Simulation summary

Q: What does HSE give for rhombohedral ordered Hg0.4Zn0.6S in R3m, no. 160 (ε_[11-20] = +2%, uniaxial)?
A: The calculated bandgap is 1.54 eV.

Q: What does r²SCAN give for cubic ordered Cr3Al0.5Ga0.5N in Fm-3m, no. 225?
A: The calculated density is 6.632 g/cm^3, the average nearest-neighbor distance is 2.055 angstrom, the lattice constant a is 7.591 angstrom and the average distance from the Cr site to its 2 nearest neighbors is 1.898 angstrom.

Q: What does GGA-PBEsol give for Mg2CdHgS2Se2 in Pmm2 (-1.5% biaxial strain in the (010) plane)?
A: The average volume per atom is 25.1 Å³ per atom.

Q: What does r²SCAN give for tetragonal K2Ca2BiAs in P4mm, no. 99?
A: The m_e* is 0.22 m0.

Task: estimate the rVV10 result for monoclinic ordered SnS1.5Se0.5 in C2/m, no. 12.
Answer: formation enthalpy -0.43 eV atom⁻¹

Task: estimate the r²SCAN result for monoclinic MgCd3OTe3 in Pm, no. 6.
Answer: frequency of the lowest Γ-point optical mode (negative values denote imaginary frequencies) -84.40 cm⁻¹

Q: What does GGA-PBEsol give for SrAg2S2 in P-3m1?
A: The directional harmonic mean hole mass ⟨1/m_h*⟩⁻¹ is 0.317 m0, the isotropic shear modulus μ (Hill approximation) is 26.96 GPa, the polycrystalline Young's modulus (Hill) is 71.21 GPa, the C11 is 109.2 GPa and the C12 is 47.46 GPa.

Q: What does HSE give for rhombohedral ordered Ga0.5Al0.5P0.5As0.5 in R3m, no. 160 (ε_[0001] = -2%, uniaxial)?
A: The average volume per atom is 21.3 Å³ per atom.

Task: estimate the mBEEF result for trigonal Zr3CN2 in P-3m1, no. 164.
Answer: D(E) averaged from about 0.2 eV below to about 0.2 eV above E_F 0.295 states/eV per atom

Task: estimate the LDA result for alpha-diplatinum silicide ([110]–[001] shear strain: +5.4%) (remark: without LO-TO splitting).
Answer: highest phonon wavenumber at q = 0 (without LO–TO splitting) 377 cm⁻¹

Task: estimate the r²SCAN result for tetragonal NbPdZn2 in P4/mmm, no. 123.
Answer: average volume per atom 14.9 Å³ per atom

Task: estimate the SevenNet-l3i5 (machine-learned potential) result for tetragonal Sb3S2 in I4/mmm, no. 139 (remark: doubtful: it includes the strain energy of another functional's geometry).
Answer: formation enthalpy 0.16 eV atom⁻¹

Q: What does PET-OMAD-S+D3(BJ) (machine-learned potential) give for ZrOsIrAl in F-43m?
A: The longitudinal wave velocity of the polycrystalline aggregate is 5.287 km s⁻¹, the v_t (polycrystal) is 2.870 km s⁻¹ and the Debye temperature Θ_D from the average sound velocity is 386.7 K.

Q: What does LDA give for cubic Ca4H5F3 in P-43m, no. 215?
A: The longitudinal wave velocity of the polycrystalline aggregate is 7.012 km s⁻¹, the v_t (polycrystal) is 4.050 km s⁻¹ and the Debye temperature Θ_D from the average sound velocity is 577.6 K.

Q: What does r2SCAN+rVV10 give for monoclinic Cs2SrZn2Se3S in Cm, no. 8?
A: The average volume per atom is 29.8 Å³ per atom.

Q: What does CHGNet 0.3.0 (machine-learned potential) give for orthorhombic LaYRu2Co2B4 in C222, no. 21 (ε_[100] = +1.5%, uniaxial) (remark: without LO-TO splitting)?
A: The highest phonon wavenumber at q = 0 (without LO–TO splitting) is 533 cm⁻¹.